First-principles data

Within HSE, platinum incorporated on the palladium sublattice in calcium magnesium palladium silicide CaMgPd2Si2 (space group P-3m1, no. 164) (1 in 18) is found to have a DOS within ~0.4 eV of E_F of 0.333 states/eV per atom. Within GGA-PBEsol, a (100) thin film of intermetallic SrCo2Ga2 (about 10 Å thick, with Sn for the outermost Ga) is found to have a DOS within ~0.2 eV of E_F of 0.788 states/eV per atom, a spin polarisation near the Fermi level of -25.97 % and a largest on-site spin moment of 1.066 μB. intermetallic AgRh3Ni3Pt2 (space group Cm, no. 8) was studied in PET-OMat-S (machine-learned potential), where its shear modulus (VRH average) equals 72.15 GPa, its VRH Young's modulus equals 191.7 GPa, its maximum zone-centre vibrational frequency of the computational cell equals 217.2 cm⁻¹, its energy relative to the composition-weighted average of AgRh3Pt5 and AgRh3Ni5 in their Fmm2 forms equals -16.12 meV per atom, its ν_H equals 0.328 and its longitudinal wave speed c_L in a polycrystal equals 4.642 km/s. The (100) surface of intermetallic Co2Ni8Zn (space group C2/m, no. 12) (12.2 Å film) was studied in PET-OMat-S (machine-learned potential), where its surface energy per unit area equals 2.68 J/m². The (001) surface of Sn4OF6 (space group P212121, no. 19) (8.0 Å film) was studied in HSE, where its nearest-neighbor distance averaged over all atoms equals 2.068 Å, its distance between the top and bottom atomic planes of the slab equals 8.209 Å and its smallest interatomic separation equals 1.997 Å. Within HSE, intermetallic BaPt2Al2 (space group I4/mmm, no. 139) (remark: doubtful: it includes the strain energy of another functional's geometry) is found to have a formation energy from the elements of -1.01 eV per atom. Cadmium incorporated on the germanium sublattice in GeS2 (space group I-42d, no. 122) (1 in 10) was studied in N12, where its net spin magnetisation per cell equals 1.951 μB and its largest on-site spin moment equals 0.207 μB. Within HSE03, a neutral Mg vacancy (site 2 of 2) in CaMg6Y (space group P-6m2) (48-atom cell) is found to have a DOS within ~0.4 eV of E_F of 0.605 states/eV per atom. Zn6TeS5 (space group P31m, no. 157) was studied in DFT-LDA (remark: doubtful: it includes the strain energy of another functional's geometry), where its energy relative to the composition-weighted average of ZnTe and ZnS in their P63mc forms equals 25.90 meV per atom. The (100) surface of intermetallic La3Cu (space group Imm2, no. 44) (7.2 Å film) was studied in BEEF-vdW (remark: doubtful: it includes the strain energy of another functional's geometry), where its surface energy per unit area equals 0.89 J/m². the magnesium vanadium oxide MgVO3 (space group Cmcm, no. 63) was studied in DFT-LDA, where its largest on-site spin moment equals 0.958 μB. A neutral missing chlorine atom (site 1 of 3) in TlMo2O2Cl7 (space group Pmmn, no. 59) (24-atom cell) was studied in HSE (remark: doubtful), where its theoretical widest DOS gap near the Fermi level E_F equals 0.775 eV. Within GGA-PBEsol, a neutral missing indium atom (site 2 of 4) in intermetallic CaCu4In8 (space group C2/m, no. 12) (26-atom cell) is found to have a DOS within ~0.4 eV of E_F of 0.335 states/eV per atom. Within HSE, lithium incorporated on the scandium sublattice in thortveitite (Sc2Si2O7) (space group C2/m, no. 12) (1 in 8) is found to have an a-axis length of 6.459 Å, a b-axis lattice constant of 8.649 Å, a length of lattice vector c of 4.687 Å, an average bond length at the dopant site (6 nearest neighbors) of 2.364 Å and a change in average atomic volume of 1.089 %. Cadmium incorporated on the aluminum sublattice in barium silver aluminum hydride BaAgAlH6 (space group F-43m, no. 216) (1 in 4) was studied in PET-OMat-S (machine-learned potential), where its substitution energy E_sub equals 1.15 eV. The (101) surface of rubidium strontium antimonide RbSrSb (space group P4/nmm, no. 129) (9.3 Å film) was studied in DFT-LDA (remark: doubtful: it includes the strain energy of another functional's geometry), where its surface energy per unit area equals 0.35 J/m². A (110) film of SrCaPtAu (about 8 Å thick) was studied in GGA-PBEsol (remark: doubtful: the k-mesh, or the interpolation on it, may be too coarse), where its vacuum work function equals 2.86 eV. Within optB88-vdW, intermetallic PdIn2 (space group C2/m, no. 12) is found to have a DOS within ~0.4 eV of E_F of 0.381 states/eV per atom. intermetallic Y10CdAg (space group I4/mmm, no. 139) was studied in r²SCAN, where its compression modulus equals 42 GPa. Within GGA-PBEsol, the (11-20) surface of IrB3 (space group P63/mmc) (5.8 Å film) is found to have a vacuum work function of 5.52 eV. Within PET-MAD-S 1.6 (machine-learned potential), the scandium germanide ScGe (space group Pnma, no. 62) is found to have a formation energy from the elements of -0.89 eV per atom. Within GGA-PBEsol, CaMgTe2O8 (space group P-3m1, no. 164) is found to have a compression modulus of 70 GPa. Y7LuC3N (space group R3m, no. 160) was studied in PET-MAD-S 1.6 (machine-learned potential), where its formation energy from the elements equals -0.68 eV per atom. Within r²SCAN, a neutral missing sulfur atom (next to 4 Zn) in magnesium cadmium zinc sulfide Mg2CdZn3S6 (space group Cm, no. 8) (24-atom cell, from the pure elements) is found to have an energy of formation of 4.28 eV. Mo3VSe4Te4 (space group P3m1, no. 156) was studied in rSCAN, where its largest on-site spin moment equals 1.079 μB. The (110) surface of LiBaGaP2 (space group C2/m) (7.6 Å film) was studied in r²SCAN, where its surface energy per unit area equals 0.91 J/m². A neutral missing sodium atom (site 1 of 2) in potassium sodium scandium iodide KNa2ScI6 (space group R3, no. 146) (30-atom cell, from the pure elements) was studied in SevenNet-0 (machine-learned potential), where its energy of formation equals 1.94 eV. Gold incorporated on the platinum sublattice (next to 3 Pt and 9 Rh) in intermetallic Rh7Pt5 (space group C2/m, no. 12) (10% Au) was studied in SG4, where its DOS within ~0.4 eV of E_F equals 1.536 states/eV per atom. A neutral missing gallium atom (site 6 of 6) in ordered GaSe0.5S0.5 (space group Cm, no. 8) (36-atom cell, from the pure elements) was studied in PET-OMat-S (machine-learned potential) (remark: doubtful: it includes the strain energy of another functional's geometry), where its energy of formation equals 1.85 eV. A (110) film of HfPtNiIn (about 9 Å thick, with Ga for the outermost In) was studied in GGA-PBEsol, where its DOS within ~0.2 eV of E_F equals 0.686 states/eV per atom. The (11-20) surface of Cs2K2HgSb2 (space group R-3m) (9.1 Å film) was studied in GGA-PBEsol, where its CBM depth below vacuum equals 2.34 eV. Within SevenNet-l3i5 (machine-learned potential), Mg2Zn6SeS3Te4 (space group Fmm2, no. 42) is found to have a shear modulus (VRH average) of 19.74 GPa, a VRH Young's modulus of 52.38 GPa, a maximum zone-centre vibrational frequency of the computational cell of 313.8 cm⁻¹, an energy relative to the composition-weighted average of MgZn3Se2Te2 and MgZn3S2Te2 in their Pmm2 forms of 5.269 meV per atom, a ν_H of 0.327 and a longitudinal wave speed c_L in a polycrystal of 4.137 km/s.